Relaxed structures from a DFT study of H2O2 adsorbed on bare Cu2O(111)

They can include metastable forms and reference structures, such as a clean host or a free molecule. Learned potentials proposed many of the starting structures, and made any amorphous part.

A slab (Cu64H2O34), relaxed in r2SCAN+rVV10 with the first 48 atoms held:
100
Lattice="11.9648 0 0 -5.9824 10.3618 0 0 0 26" pbc="T T F"
O 3.5 1.739 5
O 9.482 1.739 5
O 0.509 6.92 5
O 6.491 6.92 5
Cu -1.04 2.603 5.627
Cu 4.942 2.603 5.627
Cu -4.031 7.784 5.627
Cu 1.951 7.784 5.627
Cu 3.378 0.077 5.687
Cu 9.361 0.077 5.687
Cu 2.124 2.662 5.716
Cu 8.107 2.662 5.716
Cu 0.387 5.258 5.687
Cu 6.369 5.258 5.687
Cu -0.867 7.843 5.716
Cu 5.116 7.843 5.716
O 0.505 3.472 6.111
O 6.487 3.472 6.111
O -2.486 8.653 6.111
O 3.496 8.653 6.111
Cu -2.011 4.684 6.224
Cu 3.971 4.684 6.224
Cu -5.002 9.865 6.224
Cu 0.98 9.865 6.224
O -0.15 0.395 7.472
O 5.833 0.395 7.472
O -3.141 5.576 7.472
O 2.841 5.576 7.472
Cu 0.05 3.676 7.914
Cu 6.032 3.676 7.914
Cu -2.941 8.857 7.914
Cu 3.041 8.857 7.914
Cu 1.334 1.229 8.211
Cu 4.325 1.218 8.158
Cu 7.316 1.229 8.211
Cu 10.307 1.218 8.158
Cu -1.658 6.41 8.211
Cu 1.334 6.399 8.158
Cu 4.325 6.41 8.211
Cu 7.316 6.399 8.158
Cu 2.772 3.872 8.253
Cu 8.754 3.872 8.253
Cu -0.219 9.053 8.253
Cu 5.763 9.053 8.253
O 2.842 2.11 8.836
O 8.824 2.11 8.836
O -0.149 7.291 8.836
O 5.833 7.291 8.836
O 5.737 3.723 9.746
O -0.164 3.92 9.744
O -3.311 8.882 9.734
O 2.783 9.111 9.738
Cu 4.288 4.739 10.296
Cu -4.734 9.915 10.318
Cu 1.193 9.87 10.324
Cu 5.678 1.99 10.403
Cu -1.698 4.687 10.438
Cu 1.328 4.821 10.383
Cu -3.266 7.165 10.433
Cu 2.842 7.401 10.445
Cu 4.284 9.989 10.378
Cu -0.152 2.211 10.456
Cu 7.235 4.548 10.46
Cu -1.814 9.699 10.452
Cu 2.753 1.844 10.668
Cu 8.928 2.131 10.67
Cu 5.768 7.016 10.659
Cu -0.039 7.338 10.66
O 2.843 5.664 11.044
O 5.628 0.265 11.073
O -0.199 0.475 11.062
O 8.716 5.443 11.126
O 2.655 1.492 12.503
O 9.056 2.161 12.515
Cu 3.087 4.425 12.455
O 5.665 6.664 12.484
O 0.087 7.424 12.494
Cu 6.037 9.641 12.504
Cu 6.706 0.324 12.63
Cu -1.664 7.962 12.744
Cu -1.372 3.133 12.817
Cu 0.122 5.595 12.783
Cu 4.222 2.371 12.947
Cu 7.328 2.687 12.889
Cu 1.374 2.766 12.899
Cu 5.595 4.857 12.869
Cu -2.768 5.456 12.904
Cu 7.201 7.572 12.948
Cu 4.38 7.921 12.893
Cu 1.628 8.363 12.879
Cu -3.426 10.053 12.917
Cu 9.093 0.369 12.956
O 5.719 3.179 13.531
O 0.117 3.925 13.48
O -3.252 8.357 13.567
O 3.152 9.043 13.575
O -2.448 5.416 14.786
H -2.902 7.298 14.896
H -1.499 5.27 14.955
O -2.73 6.612 15.597

A slab (Cu64H2O34), relaxed in r2SCAN+rVV10 with the first 48 atoms held:
100
Lattice="11.9648 0 0 -5.9824 10.3618 0 0 0 26" pbc="T T F"
O 3.5 1.739 5
O 9.482 1.739 5
O 0.509 6.92 5
O 6.491 6.92 5
Cu -1.04 2.603 5.627
Cu 4.942 2.603 5.627
Cu -4.031 7.784 5.627
Cu 1.951 7.784 5.627
Cu 3.378 0.077 5.687
Cu 9.361 0.077 5.687
Cu 2.124 2.662 5.716
Cu 8.107 2.662 5.716
Cu 0.387 5.258 5.687
Cu 6.369 5.258 5.687
Cu -0.867 7.843 5.716
Cu 5.116 7.843 5.716
O 0.505 3.472 6.111
O 6.487 3.472 6.111
O -2.486 8.653 6.111
O 3.496 8.653 6.111
Cu -2.011 4.684 6.224
Cu 3.971 4.684 6.224
Cu -5.002 9.865 6.224
Cu 0.98 9.865 6.224
O -0.15 0.395 7.472
O 5.833 0.395 7.472
O -3.141 5.576 7.472
O 2.841 5.576 7.472
Cu 0.05 3.676 7.914
Cu 6.032 3.676 7.914
Cu -2.941 8.857 7.914
Cu 3.041 8.857 7.914
Cu 1.334 1.229 8.211
Cu 4.325 1.218 8.158
Cu 7.316 1.229 8.211
Cu 10.307 1.218 8.158
Cu -1.658 6.41 8.211
Cu 1.334 6.399 8.158
Cu 4.325 6.41 8.211
Cu 7.316 6.399 8.158
Cu 2.772 3.872 8.253
Cu 8.754 3.872 8.253
Cu -0.219 9.053 8.253
Cu 5.763 9.053 8.253
O 2.842 2.11 8.836
O 8.824 2.11 8.836
O -0.149 7.291 8.836
O 5.833 7.291 8.836
O -0.267 3.918 9.733
O 2.743 8.927 9.749
O -3.336 9.096 9.711
O 5.829 3.691 9.76
Cu 1.331 4.671 10.317
Cu 7.269 4.715 10.327
Cu 4.224 9.917 10.284
Cu 5.786 1.973 10.447
Cu -1.751 4.809 10.386
Cu 2.837 7.191 10.39
Cu -3.301 7.394 10.432
Cu 1.251 9.765 10.444
Cu -1.806 9.852 10.434
Cu -4.791 10.019 10.392
Cu -0.287 2.215 10.454
Cu 4.346 4.532 10.457
Cu 8.825 1.864 10.656
Cu 2.694 2.14 10.664
Cu 5.75 7.012 10.667
Cu -0.358 7.311 10.663
O 2.875 5.459 11.041
O -3.255 5.663 11.049
O 5.729 0.244 11.119
O 11.64 0.483 11.062
O 8.928 1.538 12.48
O 2.549 2.227 12.5
Cu 8.506 4.516 12.53
O 5.722 6.659 12.505
O -0.568 7.37 12.503
Cu 5.38 9.602 12.462
Cu 1.827 5.597 12.601
Cu 2.45 0.4 12.778
Cu 4.293 2.737 12.805
Cu 7.043 7.906 12.849
Cu -2.128 8.308 12.779
Cu 7.385 2.423 12.94
Cu 10.208 2.804 12.885
Cu 1.02 3.201 12.861
Cu 5.961 4.874 12.93
Cu 1.133 7.938 12.93
Cu 2.898 10.099 12.892
Cu 5.707 0.215 12.957
Cu -0.549 5.58 12.953
Cu 4.182 7.579 12.977
O -3.655 9.065 13.374
O 5.88 3.177 13.603
O -0.499 3.894 13.565
O 2.725 8.447 13.61
O 5.834 0.182 14.857
H 5.713 2.118 14.923
H 0.744 10.316 15.165
O 5.556 1.411 15.611

A slab (Cu64H2O34), relaxed in r2SCAN+rVV10 with the first 48 atoms held:
100
Lattice="11.9648 0 0 -5.9824 10.3618 0 0 0 26" pbc="T T F"
O 3.5 1.739 5
O 9.482 1.739 5
O 0.509 6.92 5
O 6.491 6.92 5
Cu -1.04 2.603 5.627
Cu 4.942 2.603 5.627
Cu -4.031 7.784 5.627
Cu 1.951 7.784 5.627
Cu 3.378 0.077 5.687
Cu 9.361 0.077 5.687
Cu 2.124 2.662 5.716
Cu 8.107 2.662 5.716
Cu 0.387 5.258 5.687
Cu 6.369 5.258 5.687
Cu -0.867 7.843 5.716
Cu 5.116 7.843 5.716
O 0.505 3.472 6.111
O 6.487 3.472 6.111
O -2.486 8.653 6.111
O 3.496 8.653 6.111
Cu -2.011 4.684 6.224
Cu 3.971 4.684 6.224
Cu -5.002 9.865 6.224
Cu 0.98 9.865 6.224
O -0.15 0.395 7.472
O 5.833 0.395 7.472
O -3.141 5.576 7.472
O 2.841 5.576 7.472
Cu 0.05 3.676 7.914
Cu 6.032 3.676 7.914
Cu -2.941 8.857 7.914
Cu 3.041 8.857 7.914
Cu 1.334 1.229 8.211
Cu 4.325 1.218 8.158
Cu 7.316 1.229 8.211
Cu 10.307 1.218 8.158
Cu -1.658 6.41 8.211
Cu 1.334 6.399 8.158
Cu 4.325 6.41 8.211
Cu 7.316 6.399 8.158
Cu 2.772 3.872 8.253
Cu 8.754 3.872 8.253
Cu -0.219 9.053 8.253
Cu 5.763 9.053 8.253
O 2.842 2.11 8.836
O 8.824 2.11 8.836
O -0.149 7.291 8.836
O 5.833 7.291 8.836
O -0.238 3.694 9.744
O 5.759 3.827 9.741
O -3.239 8.99 9.739
O 2.744 9.01 9.738
Cu -1.727 4.657 10.272
Cu 1.259 4.675 10.257
Cu -1.73 9.93 10.287
Cu 4.277 4.718 10.414
Cu 7.257 4.676 10.446
Cu -3.232 7.269 10.445
Cu 2.747 7.286 10.438
Cu 1.276 9.912 10.405
Cu -0.214 1.978 10.459
Cu 5.784 2.123 10.48
Cu -4.74 9.79 10.463
Cu 4.252 9.825 10.461
Cu 2.923 1.896 10.674
Cu 8.797 2.032 10.663
Cu -0.136 6.946 10.652
Cu 5.758 7.253 10.663
O 2.735 5.543 11.031
O 5.756 0.379 11.08
O -3.18 5.525 11.059
O 11.736 0.274 11.191
Cu 2.48 4.205 12.347
Cu -0.519 9.388 12.371
O 3.119 1.465 12.467
O 8.807 1.95 12.502
O -0.059 6.442 12.451
O 5.649 7.242 12.491
Cu -2.518 4.685 12.633
Cu 8.689 0.125 12.79
Cu 4.44 2.692 12.805
Cu 7.307 2.959 12.791
Cu 5.681 5.426 12.761
Cu 1.215 7.711 12.839
Cu 7.387 7.763 12.822
Cu 4.043 8.082 12.787
Cu 11.242 0.086 12.995
Cu -0.005 4.695 13.039
Cu -1.58 7.341 12.959
Cu -2.913 10.016 12.963
Cu 1.535 2.232 13.125
Cu 10.422 2.554 13.178
O 5.792 3.74 13.357
O 2.504 8.799 13.419
O -2.987 8.274 13.523
O 1.151 0.129 13.607
O 0.068 3.073 13.812
H -4.954 10.357 14.56
O 10.631 0.231 14.692
H 3.956 9.95 14.893

A slab (Cu64H2O34), relaxed in r2SCAN+rVV10 with the first 48 atoms held:
100
Lattice="11.9648 0 0 -5.9824 10.3618 0 0 0 26" pbc="T T F"
O 3.5 1.739 5
O 9.482 1.739 5
O 0.509 6.92 5
O 6.491 6.92 5
Cu -1.04 2.603 5.627
Cu 4.942 2.603 5.627
Cu -4.031 7.784 5.627
Cu 1.951 7.784 5.627
Cu 3.378 0.077 5.687
Cu 9.361 0.077 5.687
Cu 2.124 2.662 5.716
Cu 8.107 2.662 5.716
Cu 0.387 5.258 5.687
Cu 6.369 5.258 5.687
Cu -0.867 7.843 5.716
Cu 5.116 7.843 5.716
O 0.505 3.472 6.111
O 6.487 3.472 6.111
O -2.486 8.653 6.111
O 3.496 8.653 6.111
Cu -2.011 4.684 6.224
Cu 3.971 4.684 6.224
Cu -5.002 9.865 6.224
Cu 0.98 9.865 6.224
O -0.15 0.395 7.472
O 5.833 0.395 7.472
O -3.141 5.576 7.472
O 2.841 5.576 7.472
Cu 0.05 3.676 7.914
Cu 6.032 3.676 7.914
Cu -2.941 8.857 7.914
Cu 3.041 8.857 7.914
Cu 1.334 1.229 8.211
Cu 4.325 1.218 8.158
Cu 7.316 1.229 8.211
Cu 10.307 1.218 8.158
Cu -1.658 6.41 8.211
Cu 1.334 6.399 8.158
Cu 4.325 6.41 8.211
Cu 7.316 6.399 8.158
Cu 2.772 3.872 8.253
Cu 8.754 3.872 8.253
Cu -0.219 9.053 8.253
Cu 5.763 9.053 8.253
O 2.842 2.11 8.836
O 8.824 2.11 8.836
O -0.149 7.291 8.836
O 5.833 7.291 8.836
O -0.302 3.844 9.727
O 5.685 3.952 9.735
O 2.602 8.905 9.724
O -3.231 9.044 9.743
Cu 4.129 9.809 10.241
Cu -0.309 2.092 10.333
Cu 5.704 2.204 10.326
Cu -1.773 4.73 10.418
Cu 4.188 4.789 10.431
Cu 7.227 4.767 10.363
Cu -3.213 7.33 10.431
Cu -4.755 9.87 10.425
Cu -1.718 9.909 10.372
Cu 1.194 4.663 10.469
Cu 1.197 9.863 10.457
Cu 2.432 2.026 10.631
Cu 8.463 2.1 10.638
Cu 2.623 7.239 10.56
Cu 5.514 7.472 10.628
Cu -0.23 7.183 10.659
O 11.603 0.33 10.891
O 5.724 0.494 11.023
O 8.714 5.611 11.091
O 2.669 5.505 11.214
Cu 10.501 0.746 12.395
O 1.982 1.913 12.364
O 7.957 2.166 12.412
O 5.299 7.932 12.391
O -0.324 7.06 12.482
Cu 4.995 0.711 12.68
Cu 7.071 8.385 12.74
Cu 0.451 2.732 12.837
Cu 2.825 4.572 12.794
Cu 7.932 5.704 12.804
Cu -1.909 7.929 12.794
Cu 2.448 0.238 12.912
Cu 9.578 2.911 12.932
Cu -0.589 5.286 12.862
Cu 1.043 8.189 12.942
Cu 3.758 8.711 12.973
Cu 8.155 0.473 13.063
Cu 7.063 3.505 13.257
Cu 5.68 6.37 13.257
O -3.307 8.856 13.408
O -0.903 3.668 13.574
O 2.247 9.21 13.797
O 3.922 0.991 14.129
O 6.578 5.032 14.155
H 3.172 2.766 14.293
Cu 4.891 4.296 14.276
O 3.159 3.736 14.407
H 4.068 0.327 14.814

A slab (Cu64H2O34), relaxed in r2SCAN+rVV10 with the first 48 atoms held:
100
Lattice="11.9648 0 0 -5.9824 10.3618 0 0 0 26" pbc="T T F"
O 3.5 1.739 5
O 9.482 1.739 5
O 0.509 6.92 5
O 6.491 6.92 5
Cu -1.04 2.603 5.627
Cu 4.942 2.603 5.627
Cu -4.031 7.784 5.627
Cu 1.951 7.784 5.627
Cu 3.378 0.077 5.687
Cu 9.361 0.077 5.687
Cu 2.124 2.662 5.716
Cu 8.107 2.662 5.716
Cu 0.387 5.258 5.687
Cu 6.369 5.258 5.687
Cu -0.867 7.843 5.716
Cu 5.116 7.843 5.716
O 0.505 3.472 6.111
O 6.487 3.472 6.111
O -2.486 8.653 6.111
O 3.496 8.653 6.111
Cu -2.011 4.684 6.224
Cu 3.971 4.684 6.224
Cu -5.002 9.865 6.224
Cu 0.98 9.865 6.224
O -0.15 0.395 7.472
O 5.833 0.395 7.472
O -3.141 5.576 7.472
O 2.841 5.576 7.472
Cu 0.05 3.676 7.914
Cu 6.032 3.676 7.914
Cu -2.941 8.857 7.914
Cu 3.041 8.857 7.914
Cu 1.334 1.229 8.211
Cu 4.325 1.218 8.158
Cu 7.316 1.229 8.211
Cu 10.307 1.218 8.158
Cu -1.658 6.41 8.211
Cu 1.334 6.399 8.158
Cu 4.325 6.41 8.211
Cu 7.316 6.399 8.158
Cu 2.772 3.872 8.253
Cu 8.754 3.872 8.253
Cu -0.219 9.053 8.253
Cu 5.763 9.053 8.253
O 2.842 2.11 8.836
O 8.824 2.11 8.836
O -0.149 7.291 8.836
O 5.833 7.291 8.836
O -0.31 3.848 9.725
O 5.686 3.947 9.738
O 2.628 8.888 9.734
O -3.23 9.063 9.741
Cu -0.303 2.103 10.349
Cu 5.721 2.199 10.335
Cu 4.144 9.814 10.253
Cu -1.77 4.755 10.419
Cu 4.185 4.778 10.434
Cu 7.232 4.769 10.352
Cu -3.212 7.348 10.422
Cu -4.75 9.878 10.441
Cu -1.713 9.916 10.383
Cu 1.183 4.672 10.476
Cu 1.221 9.849 10.461
Cu 2.479 2.015 10.635
Cu 8.468 2.079 10.635
Cu 2.646 7.216 10.566
Cu 5.51 7.492 10.623
Cu -0.194 7.206 10.661
O 11.613 0.344 10.915
O 5.749 0.484 11.022
O 8.712 5.631 11.088
O 2.672 5.484 11.236
Cu 10.527 0.702 12.435
O 2.079 1.938 12.383
O 8.009 2.126 12.421
O 5.297 7.927 12.391
O -0.276 7.122 12.485
Cu 5.048 0.694 12.696
Cu 7.068 8.383 12.738
Cu 0.537 2.781 12.785
Cu 2.786 4.525 12.813
Cu -0.526 5.334 12.802
Cu 7.891 5.629 12.77
Cu -1.851 8.016 12.776
Cu 2.488 0.238 12.932
Cu 9.625 2.917 12.882
Cu 1.084 8.23 13.001
Cu 3.777 8.697 13.037
Cu 8.201 0.457 13.122
Cu 7.048 3.437 13.239
Cu 5.66 6.35 13.238
O -3.306 8.847 13.405
O -0.849 3.701 13.475
O 2.291 9.213 13.897
O 6.558 4.988 14.107
O 3.975 0.964 14.152
H 3.169 2.735 14.317
Cu 4.875 4.263 14.255
O 3.148 3.704 14.434
H 4.125 0.304 14.84

A slab (Cu64H2O34), relaxed in r2SCAN+rVV10 with the first 48 atoms held:
100
Lattice="11.9648 0 0 -5.9824 10.3618 0 0 0 26" pbc="T T F"
O 3.5 1.739 5
O 9.482 1.739 5
O 0.509 6.92 5
O 6.491 6.92 5
Cu -1.04 2.603 5.627
Cu 4.942 2.603 5.627
Cu -4.031 7.784 5.627
Cu 1.951 7.784 5.627
Cu 3.378 0.077 5.687
Cu 9.361 0.077 5.687
Cu 2.124 2.662 5.716
Cu 8.107 2.662 5.716
Cu 0.387 5.258 5.687
Cu 6.369 5.258 5.687
Cu -0.867 7.843 5.716
Cu 5.116 7.843 5.716
O 0.505 3.472 6.111
O 6.487 3.472 6.111
O -2.486 8.653 6.111
O 3.496 8.653 6.111
Cu -2.011 4.684 6.224
Cu 3.971 4.684 6.224
Cu -5.002 9.865 6.224
Cu 0.98 9.865 6.224
O -0.15 0.395 7.472
O 5.833 0.395 7.472
O -3.141 5.576 7.472
O 2.841 5.576 7.472
Cu 0.05 3.676 7.914
Cu 6.032 3.676 7.914
Cu -2.941 8.857 7.914
Cu 3.041 8.857 7.914
Cu 1.334 1.229 8.211
Cu 4.325 1.218 8.158
Cu 7.316 1.229 8.211
Cu 10.307 1.218 8.158
Cu -1.658 6.41 8.211
Cu 1.334 6.399 8.158
Cu 4.325 6.41 8.211
Cu 7.316 6.399 8.158
Cu 2.772 3.872 8.253
Cu 8.754 3.872 8.253
Cu -0.219 9.053 8.253
Cu 5.763 9.053 8.253
O 2.842 2.11 8.836
O 8.824 2.11 8.836
O -0.149 7.291 8.836
O 5.833 7.291 8.836
O 5.662 3.701 9.734
O -0.209 3.93 9.737
O -3.237 8.903 9.746
O 2.827 9.1 9.744
Cu -1.799 4.689 10.324
Cu 4.239 4.734 10.318
Cu -4.685 9.921 10.296
Cu 5.707 1.985 10.433
Cu -0.15 2.22 10.445
Cu 1.292 4.808 10.378
Cu -3.296 7.17 10.403
Cu 1.293 9.867 10.438
Cu 4.319 10.002 10.383
Cu 7.159 4.518 10.452
Cu 2.839 7.391 10.456
Cu -1.739 9.729 10.459
Cu 2.776 1.835 10.659
Cu 8.934 2.157 10.661
Cu 5.743 7.024 10.668
Cu -0.047 7.311 10.67
O -0.148 0.483 11.044
O 5.724 0.262 11.125
O 8.618 5.445 11.073
O 2.791 5.655 11.063
O 2.672 1.482 12.483
O 9.059 2.241 12.494
Cu 3.044 4.458 12.503
O 5.645 6.671 12.503
O 0.08 7.341 12.516
Cu 6.075 9.603 12.453
Cu -2.27 5.503 12.63
Cu 7.308 2.779 12.745
Cu 9.094 0.412 12.784
Cu 1.618 8.312 12.817
Cu 6.204 0.272 12.904
Cu 4.208 2.389 12.948
Cu 1.387 2.739 12.893
Cu -1.365 3.18 12.879
Cu 5.547 4.87 12.917
Cu 7.211 7.55 12.947
Cu -1.649 7.866 12.89
Cu 4.363 7.944 12.898
Cu -3.381 10.037 12.869
Cu 0.117 5.549 12.955
O -3.257 8.359 13.532
O 3.106 9.104 13.48
O 5.72 3.174 13.567
O 0.159 3.861 13.574
O 6.521 0.228 14.786
H 6.068 2.111 14.895
H 7.47 0.082 14.955
O 6.238 1.424 15.596

A slab (Cu64H2O34), relaxed in r2SCAN+rVV10 with the first 48 atoms held:
100
Lattice="11.9648 0 0 -5.9824 10.3618 0 0 0 26" pbc="T T F"
O 3.5 1.739 5
O 9.482 1.739 5
O 0.509 6.92 5
O 6.491 6.92 5
Cu -1.04 2.603 5.627
Cu 4.942 2.603 5.627
Cu -4.031 7.784 5.627
Cu 1.951 7.784 5.627
Cu 3.378 0.077 5.687
Cu 9.361 0.077 5.687
Cu 2.124 2.662 5.716
Cu 8.107 2.662 5.716
Cu 0.387 5.258 5.687
Cu 6.369 5.258 5.687
Cu -0.867 7.843 5.716
Cu 5.116 7.843 5.716
O 0.505 3.472 6.111
O 6.487 3.472 6.111
O -2.486 8.653 6.111
O 3.496 8.653 6.111
Cu -2.011 4.684 6.224
Cu 3.971 4.684 6.224
Cu -5.002 9.865 6.224
Cu 0.98 9.865 6.224
O -0.15 0.395 7.472
O 5.833 0.395 7.472
O -3.141 5.576 7.472
O 2.841 5.576 7.472
Cu 0.05 3.676 7.914
Cu 6.032 3.676 7.914
Cu -2.941 8.857 7.914
Cu 3.041 8.857 7.914
Cu 1.334 1.229 8.211
Cu 4.325 1.218 8.158
Cu 7.316 1.229 8.211
Cu 10.307 1.218 8.158
Cu -1.658 6.41 8.211
Cu 1.334 6.399 8.158
Cu 4.325 6.41 8.211
Cu 7.316 6.399 8.158
Cu 2.772 3.872 8.253
Cu 8.754 3.872 8.253
Cu -0.219 9.053 8.253
Cu 5.763 9.053 8.253
O 2.842 2.11 8.836
O 8.824 2.11 8.836
O -0.149 7.291 8.836
O 5.833 7.291 8.836
O 5.67 3.696 9.735
O -0.215 3.923 9.737
O -3.237 8.915 9.745
O 2.83 9.091 9.745
Cu -1.8 4.697 10.321
Cu 4.246 4.733 10.312
Cu -4.689 9.928 10.296
Cu 5.713 1.979 10.44
Cu -0.154 2.215 10.446
Cu 7.16 4.529 10.448
Cu 1.291 4.797 10.376
Cu -3.291 7.183 10.402
Cu 1.297 9.858 10.44
Cu 4.318 9.994 10.39
Cu 2.835 7.379 10.454
Cu -1.733 9.729 10.461
Cu 2.805 1.831 10.662
Cu 8.915 2.174 10.66
Cu 5.732 7.036 10.669
Cu -0.066 7.279 10.669
O 5.733 0.253 11.131
O -0.155 0.481 11.054
O 8.619 5.459 11.071
O 2.79 5.643 11.06
O 2.728 1.459 12.487
O 9.033 2.261 12.492
Cu 3.056 4.427 12.485
O 5.619 6.705 12.506
O 0.055 7.272 12.513
Cu 6.098 9.611 12.463
Cu -2.288 5.447 12.645
Cu 9.054 0.427 12.745
Cu 7.291 2.8 12.79
Cu 1.584 8.267 12.765
Cu 6.245 0.255 12.904
Cu 1.418 2.691 12.895
Cu -1.365 3.147 12.888
Cu 5.538 4.899 12.919
Cu -1.665 7.819 12.893
Cu 4.335 7.973 12.9
Cu -3.36 10.017 12.878
Cu 4.246 2.39 12.977
Cu 0.108 5.481 12.954
Cu 7.197 7.553 12.959
O -3.262 8.339 13.545
O 3.04 9.116 13.464
O 5.718 3.224 13.597
O 0.174 3.794 13.578
O 6.417 0.397 14.804
H 2.09 9.738 14.818
H 6.575 1.331 15.033
O 1.498 10.069 15.546

A slab (Cu64H2O34), relaxed in r2SCAN+rVV10 with the first 48 atoms held:
100
Lattice="11.9648 0 0 -5.9824 10.3618 0 0 0 26" pbc="T T F"
O 3.5 1.739 5
O 9.482 1.739 5
O 0.509 6.92 5
O 6.491 6.92 5
Cu -1.04 2.603 5.627
Cu 4.942 2.603 5.627
Cu -4.031 7.784 5.627
Cu 1.951 7.784 5.627
Cu 3.378 0.077 5.687
Cu 9.361 0.077 5.687
Cu 2.124 2.662 5.716
Cu 8.107 2.662 5.716
Cu 0.387 5.258 5.687
Cu 6.369 5.258 5.687
Cu -0.867 7.843 5.716
Cu 5.116 7.843 5.716
O 0.505 3.472 6.111
O 6.487 3.472 6.111
O -2.486 8.653 6.111
O 3.496 8.653 6.111
Cu -2.011 4.684 6.224
Cu 3.971 4.684 6.224
Cu -5.002 9.865 6.224
Cu 0.98 9.865 6.224
O -0.15 0.395 7.472
O 5.833 0.395 7.472
O -3.141 5.576 7.472
O 2.841 5.576 7.472
Cu 0.05 3.676 7.914
Cu 6.032 3.676 7.914
Cu -2.941 8.857 7.914
Cu 3.041 8.857 7.914
Cu 1.334 1.229 8.211
Cu 4.325 1.218 8.158
Cu 7.316 1.229 8.211
Cu 10.307 1.218 8.158
Cu -1.658 6.41 8.211
Cu 1.334 6.399 8.158
Cu 4.325 6.41 8.211
Cu 7.316 6.399 8.158
Cu 2.772 3.872 8.253
Cu 8.754 3.872 8.253
Cu -0.219 9.053 8.253
Cu 5.763 9.053 8.253
O 2.842 2.11 8.836
O 8.824 2.11 8.836
O -0.149 7.291 8.836
O 5.833 7.291 8.836
O 5.645 3.693 9.733
O -0.224 3.923 9.738
O -3.233 8.915 9.749
O 2.84 9.103 9.739
Cu -1.811 4.676 10.338
Cu 4.23 4.727 10.332
Cu -4.69 9.924 10.297
Cu 5.712 1.981 10.439
Cu 7.141 4.516 10.441
Cu 1.28 4.801 10.376
Cu -3.299 7.179 10.398
Cu 2.841 7.393 10.444
Cu -1.731 9.75 10.438
Cu 4.322 10.01 10.387
Cu -0.17 2.216 10.452
Cu 1.32 9.871 10.457
Cu 2.724 1.854 10.652
Cu 8.865 2.142 10.668
Cu 5.796 7.011 10.668
Cu -0.042 7.322 10.669
O 2.781 5.658 11.049
O 5.741 0.255 11.121
O -0.148 0.483 11.06
O 8.602 5.448 11.053
O 2.56 1.528 12.472
O 8.934 2.223 12.507
Cu 2.982 4.503 12.525
O 5.762 6.652 12.505
O 0.084 7.363 12.514
Cu 6.103 9.596 12.46
Cu -2.322 5.588 12.621
Cu 9.031 0.395 12.782
Cu 7.191 2.73 12.802
Cu 4.441 7.9 12.842
Cu 1.644 8.306 12.789
Cu 4.1 2.414 12.944
Cu 1.278 2.793 12.874
Cu -1.5 3.196 12.868
Cu 5.524 4.867 12.928
Cu -1.618 7.929 12.932
Cu -3.38 10.091 12.89
Cu 5.799 0.226 12.959
Cu 0.063 5.571 12.953
Cu 7.302 7.574 12.982
O 3.176 9.059 13.372
O 5.605 3.17 13.605
O 0.025 3.882 13.562
O -3.207 8.441 13.614
O 5.673 0.184 14.862
H 5.773 2.121 14.929
H -1.197 10.299 15.17
O 5.923 1.416 15.621

A slab (Cu64H2O34), relaxed in r2SCAN+rVV10 with the first 48 atoms held:
100
Lattice="11.9648 0 0 -5.9824 10.3618 0 0 0 26" pbc="T T F"
O 3.5 1.739 5
O 9.482 1.739 5
O 0.509 6.92 5
O 6.491 6.92 5
Cu -1.04 2.603 5.627
Cu 4.942 2.603 5.627
Cu -4.031 7.784 5.627
Cu 1.951 7.784 5.627
Cu 3.378 0.077 5.687
Cu 9.361 0.077 5.687
Cu 2.124 2.662 5.716
Cu 8.107 2.662 5.716
Cu 0.387 5.258 5.687
Cu 6.369 5.258 5.687
Cu -0.867 7.843 5.716
Cu 5.116 7.843 5.716
O 0.505 3.472 6.111
O 6.487 3.472 6.111
O -2.486 8.653 6.111
O 3.496 8.653 6.111
Cu -2.011 4.684 6.224
Cu 3.971 4.684 6.224
Cu -5.002 9.865 6.224
Cu 0.98 9.865 6.224
O -0.15 0.395 7.472
O 5.833 0.395 7.472
O -3.141 5.576 7.472
O 2.841 5.576 7.472
Cu 0.05 3.676 7.914
Cu 6.032 3.676 7.914
Cu -2.941 8.857 7.914
Cu 3.041 8.857 7.914
Cu 1.334 1.229 8.211
Cu 4.325 1.218 8.158
Cu 7.316 1.229 8.211
Cu 10.307 1.218 8.158
Cu -1.658 6.41 8.211
Cu 1.334 6.399 8.158
Cu 4.325 6.41 8.211
Cu 7.316 6.399 8.158
Cu 2.772 3.872 8.253
Cu 8.754 3.872 8.253
Cu -0.219 9.053 8.253
Cu 5.763 9.053 8.253
O 2.842 2.11 8.836
O 8.824 2.11 8.836
O -0.149 7.291 8.836
O 5.833 7.291 8.836
O 5.697 3.815 9.738
O -3.25 8.936 9.739
O 2.837 9.213 9.719
O -0.155 3.844 9.759
Cu -1.727 4.668 10.297
Cu 4.247 4.807 10.337
Cu 1.215 9.91 10.292
Cu 5.685 2.085 10.401
Cu 1.315 4.8 10.38
Cu -3.274 7.207 10.396
Cu 2.864 7.505 10.428
Cu -1.764 9.803 10.434
Cu -0.097 2.132 10.468
Cu 7.199 4.634 10.459
Cu -4.679 9.855 10.466
Cu 4.354 9.992 10.456
Cu 2.811 1.974 10.668
Cu 8.909 2.341 10.672
Cu 5.781 7.166 10.658
Cu 0.053 7.448 10.662
O 2.779 5.761 10.997
O 5.682 0.358 11.06
O 8.723 5.485 11.053
O -0.117 0.426 11.182
Cu 6.96 0.8 12.39
O 2.828 1.805 12.505
O 9.124 2.759 12.47
Cu -2.039 5.804 12.48
O 5.712 7.106 12.487
O 0.311 7.662 12.489
Cu 3.134 4.837 12.61
Cu 7.323 7.986 12.784
Cu -1.429 8.129 12.838
Cu 4.418 8.386 12.807
Cu 1.756 8.747 12.845
Cu -3.133 10.346 12.798
Cu 4.344 2.762 12.94
Cu 7.382 3.166 12.874
Cu 5.634 5.311 12.873
Cu 9.211 0.96 12.986
Cu 1.552 3.052 12.995
Cu -1.222 3.513 13.03
Cu 0.321 5.886 12.981
Cu -5.766 10.309 12.972
O -3.05 8.634 13.385
O 5.783 3.644 13.546
O 3.224 9.575 13.465
O -0.669 1.598 13.586
O 0.349 4.234 13.654
H -0.544 1.526 14.546
O -5.534 9.733 14.666
H -4.629 9.441 14.837
